DFT results

Q: What does SevenNet-0+D3(BJ) (machine-learned potential) give for InGaBi<sub>2</sub>S<sub>2</sub> [No. 8] (under +2.25% shear between [001] and [010])?
A: The energy relative to the unstrained cell is -0.038 meV/atom and the shear stress is -0.020 GPa.

Q: What does HSE06 give for Ag4SnBi [F-43m]?
A: The lowest optical phonon at the zone centre (negative if imaginary) is 14.43 cm⁻¹.

Task: estimate the SevenNet-l3i5 (machine-learned potential) result for LiInSeS [No. 24].
Answer: bulk modulus 32 GPa

Task: estimate the DD-r2SCANH result for YClBr<sub>2</sub> [No. 12] (+2.25% biaxial strain parallel to (001), zero out-of-plane strain).
Answer: theoretical band gap 7.22 eV